Simulation summary

Formula	Symmetry	Theory	Result
monoclinic Pd₃PtGe₂Si₂	Pm	MACE-MPA-0 (machine-learned potential)	shear modulus (Hill average) 49.97 GPa; Young's modulus (Hill average) 133.0 GPa; Poisson's ratio (Hill average) 0.331
Fe2CoNi2	I4/mmm	DFT (PBEsol)	lattice constant a 2.466 Å; lattice constant c 17.54 Å; density 8.971 g/cm³; mean distance to the nearest neighbour 2.466 Å; shortest distance between two atoms 2.466 Å